First-principles data

rev-vdW-DF2//r2SCAN+rVV10 predicts that the reaction MoO2Cl2 → MoO2Cl* + Cl* (dissociative adsorption) on bare Cu(111) (0.88 nm² cell) (remark: r2SCAN+rVV10 missed its lab check on barriers; a barrierless path may exist; a higher saddle may lie on the way; the saddle covers only a later part of the step) has an activation barrier (from the start of the path) of 0.28 eV, a transition-state energy (relative to the separated reactants) of -0.86 eV, a reverse barrier of 0.30 eV and an overall barrier (largest rise from any state to a later one) of 0.28 eV.

transition-state theory on rev-vdW-DF2//r2SCAN+rVV10 predicts that the reaction H* + H* → H2(g) (recombinative desorption; both atoms leave one Si atom) with both atoms from the first of two neighbouring top atoms that aren't dimerised (SiH-H and SiH-H) on H-terminated Si(001)-(2×1) (cell cross-section 2.36 nm² parallel to the surface) (remark: r2SCAN+rVV10 missed its lab check on barriers) has a log10 of the rate constant of crossing the barrier in s⁻¹ (400 °C) of 0.2, a log10 of the rate constant of crossing the barrier in s⁻¹ (600 °C) of 3.3, a log10 of the rate constant of crossing the barrier in s⁻¹ (800 °C) of 5.3 and a log10 of the rate constant of crossing the barrier in s⁻¹ (1000 °C) of 6.6.

r2SCAN ΔSCF on HSE06 geometries gives an O atom (bonded to 2 Si at 1.63 to 1.64 Å with an angle of 132°; 6.9 Å from the defect's centre; 6.0 Å into the amorphous SiO2 from the interface) at interstitial H (charge -1; 3.0 Å into the amorphous SiO2 from the interface) in a stack of amorphous HfO2 on amorphous SiO2 (remark: atoms' shifts narrowly missed their lab check; one small model of the interface; includes a wider rearrangement of the stack; includes this model's interface dipole) a core-level O 1s binding-energy shift (relative to the mean line inside the amorphous HfO2 without the defect) of 1.69 eV.

r²SCAN gives Sn on Ga's site with added F near the interface of amorphous SiO2 on amorphous InGaZnO4 (model 2) (3.9 Å into the amorphous InGaZnO4 from interface 1) (remark: one site in one model; not checked against measurements) a binding energy (positive if bound) relative to interstitial F 7.0 Å into the amorphous InGaZnO4 (Fermi level at the VBM of amorphous InGaZnO4) of -0.59 eV, a binding energy (positive if bound) relative to interstitial F 7.0 Å into the amorphous InGaZnO4 (Fermi level at mid-gap of amorphous InGaZnO4) of -0.04 eV and a binding energy (positive if bound) relative to interstitial F 7.0 Å into the amorphous InGaZnO4 (Fermi level at the CBM of amorphous InGaZnO4) of -0.04 eV.

LC-ωPBE-D3(BJ)/SMD//B3LYP-D4 gives the Si-O bond-breaking step in wet etching of low-k SiCOH (modeled by the Si(CH3)(OH)2-OSi(OH)3 cluster) by HF in water (3 added explicit waters, c(etchant) = 1 mol/L, along the associative path) (remark: this method missed its lab check; the change with temperature is unreliable) a log10 of the Eyring rate per bond in s⁻¹ (80 °C, 1 mol/L of etchant) of -0.2.

LAK on r2SCAN geometries gives a Zn atom (bonded to 3 O at 1.84 to 1.95 Å) in amorphous phase of In-Ga-Zn-O with 5:1:3 cation stoichiometry (pristine structure from quench run 1) (remark: such values missed their lab check; a learned potential made the glass) a quadrupole coupling C_Q of ⁶⁷Zn of 55.1 MHz.

r²SCAN predicts that Cr at the [1-210](10-12) STGB in hcp Ru (tilt axis [1-210], boundary plane (10-12)) (0.69 nm² per solute atom) (remark: not checked against measurements) has a free-surface segregation energy from a substitutional site in bulk Ru (negative if bound) (solute left where the cleavage finds it) of -0.31 eV.

r²SCAN predicts that Mg_Os at the (0001) I2 stacking fault in Os [P63/mmc, hexagonal] (remark: not checked against measurements; the reference site may not be converged) has a segregation energy (on the site nearest the fault plane, negative if bound) of -0.676 eV.

LAK on r2SCAN geometries predicts that an O atom (bonded to 3 In and 1 Zn; 3.34 Å from the defect) at an O vacancy (charge +2; the missing O was bonded to 1 In, 1 Ga and 1 Zn; nearest metals Zn at 2.3 Å, In at 3.3 Å, Ga at 3.3 Å and In at 3.6 Å) in amorphous InGaZnO4 with a low mass density of 4.75 g cm⁻³ (remark: such values missed their lab check; a learned potential made the glass) has a quadrupole coupling C_Q of ¹⁷O of 2.46 MHz.

LAK ΔSCF on r2SCAN geometries predicts that an O atom (neighbours Ga at 1.89 Å (which has 4 O), In at 2.07 Å (4 O), In at 2.30 Å (6 O); 2.07 Å from the defect) at an O vacancy (charge +2; the missing O was bonded to 4 In; nearest metals In at 2.1 Å, In at 2.2 Å, In at 2.6 Å, In at 2.9 Å and In at 3.5 Å) in amorphous phase of In-Ga-Zn-O with 2:1:1 cation stoichiometry (remark: not checked against measurements; a learned potential made the glass; without the cell's charged background, about 0.2 eV higher per unit of positive charge) has a core-level O 1s binding-energy shift (relative to its element's mean in the defect-free film) of 0.50 eV.

PBEsol ΔSCF on r2SCAN+rVV10 geometries gives a surface Si atom (bonded to O and 2 C, and to F of the adsorbate; 1.5 Å below the adsorbate-free surface's top heavy atom) beside reacted XeF2 (split into Xe (with no bond to the surface), F (on Si) and CH3F (with CH3 from the slab, with no bond to the surface)) on (101)-oriented α-cristobalite SiO2 with surface concentrations of 2.4 × 10¹⁴ OSi(CH3)3/cm² and 2.4 × 10¹⁴ OH/cm² (at a coverage of 0.61/nm²) (remark: its lab check passed, but had no case like this; one of several forms of this termination; other products may be lower) a core-level Si 2p3/2 binding energy (from the vacuum level of the adsorbate-free surface, calibrated to one measured line) of 106.76 eV and a core-level Si 2p3/2 binding-energy shift (relative to the substrate's own line) of -0.82 eV.

rev-vdW-DF2//r2SCAN+rVV10 gives the reaction N-H* + SiMe3(NMe2) → N-SiMe3* + HNMe2 (first ligand exchange) on GaN(10-10), with one NH2 on each top Ga and one H on each top N (0.99 nm² cell) (remark: not checked against measurements) an adsorption energy before reaction (negative if bound) of -0.51 eV, a reaction energy (from the separated reactants to the separated products) of -0.16 eV, a reaction energy (from the separated reactants to the adsorbed products, before desorption) of -0.53 eV and a desorption energy of the gaseous product of 0.37 eV.

CCSD(T)//ωB97X-D3(BJ) gives the gas-phase dissociation Si(OH)2(OEt) → Si(OH)(OEt) + OH (remark: not checked against measurements) a bond dissociation energy at 0 K of 3.38 eV.

r2SCAN+rVV10 predicts that the reaction N-H* + SiHCl3 → N-SiHCl2* + HCl on a-Si2N2O (NH2: 1.7 nm⁻², OH: 3.4 nm⁻², NH: 3.4 nm⁻²) (cell footprint 1.18 nm²) (remark: its edge-sharing tetrahedra may be unusually reactive; one patch of a glass that a learned potential made; the product isn't quite the equation's; the slab has a lower form) has a length of the new Si-N bond in the product of 1.69 Å.

PBEsol gives Ga migration by the interstitial mechanism in hexagonal La2O3 [P-3m1] (path: the lowest for long-range travel within one plane, charge +1) (remark: not checked against measurements) a migration barrier of 1.72 eV.

RPBE + harmonic transition-state theory on rescaled rev-vdW-DF2 geometries and vibrations predicts that outward diffusion of H at the stepped Mo(321) surface (1.8 H atoms/nm², from its most stable site 2.15 to 4.3 Å deep to that up to 2.15 Å deep, no tunneling) has a log10 of the rate constant in s⁻¹ (200 °C) of 10.9, a log10 of the rate constant in s⁻¹ (300 °C) of 11.3 and a log10 of the rate constant in s⁻¹ (400 °C) of 11.6.

r2SCAN+rVV10 gives the reaction C2F3O* → CF3* + CO* at a full inhibitor layer of CF3COOH (bound by CF3COOH → C2OF3* + O* + ½ H2; 3.4 per nm²) on pristine W(110) (cell footprint 1.48 nm²) a Bader charge of the reacting W atom at the transition state of 0.68 e.

PBEsol (partly with r2SCAN force constants) + T-matrix predicts that O on N's site in wurtzite AlN [P63mc] (charge -1, O relaxed off the site) (remark: not checked against measurements; the defect's scattering is probably a little low; a weak resonance can come from the cell's size) has a resonant phonon-scattering frequency of 2.8 THz.

ωB97M-V//ωB97X-D3(BJ) gives the gas-phase dissociative ionization e⁻ + TiCp(OH) → Ti(OH) + Cp⁺ + 2 e⁻ (remark: not checked against measurements; unsure, as CCSD(T) disagrees; a ground state's spin is unsure) a thermochemical threshold energy at 0 K of 12.85 eV.

optB88-vdW//PBE0-D3(BJ) predicts that the gas-phase reaction Cu2Cl2 → 2 CuCl (remark: not checked against measurements) has a dissociation enthalpy at 298 K of 190.8 kJ/mol.

r²SCAN predicts that an O atom (bonded to 4 Zn; 2.90 Å from the defect) at an O vacancy (charge 0; the missing O was bonded to 1 In and 3 Zn; nearest metals In at 1.9 Å, Zn at 2.0 Å, Zn at 2.5 Å, Zn at 2.6 Å and Zn at 3.3 Å) in amorphous indium zinc oxide with an atomic In:Zn ratio of 1:2 (remark: such values missed their lab check; a learned potential made the glass; the structure isn't a minimum in HSE06; includes a lasting rearrangement of the glass; the sign means little, as η is near 1) has a quadrupole coupling C_Q of ¹⁷O of 2.07 MHz and a field-gradient asymmetry η of 0.92.

r²SCAN gives an In atom (neighbours O at 2.09, 2.13, 2.19, 2.22, 2.33 and 2.36 Å; nearest metal Ga at 3.24 Å) in amorphous phase of In-Ga-Zn-O with 2:1:3 cation stoichiometry (pristine structure from quench run 1) (remark: not checked against measurements; a learned potential made the glass) an initial-state In 1s binding-energy shift (relative to its element's mean in the defect-free film) of 0.10 eV.

PBEsol ΔSCF on r2SCAN+rVV10 geometries predicts that a Si atom (in ClSi; bonded to Cl, and to 2 Ru and Al of the surface) of reacted SiCl2 (split into ClSi (on Al and Ru) and Cl (on Al and Ru)) on bare RuAl(110) surface (at a coverage of 1.00/nm²) (remark: not checked against measurements; other products may be lower) has a core-level Si 2p3/2 binding-energy shift (relative to Si bonded to 2 Cl in gaseous SiCl2, after adding the adsorbate-free surface's work function) of -4.65 eV.

B2GP-PLYP-D3(BJ)//ωB97X-D3(BJ) predicts that the gas-phase dissociative ionization e⁻ + SiMe3(OMe) → SiMe2(OMe) + CH3⁺ + 2 e⁻ (remark: not checked against measurements) has a thermochemical threshold energy at 0 K of 13.66 eV.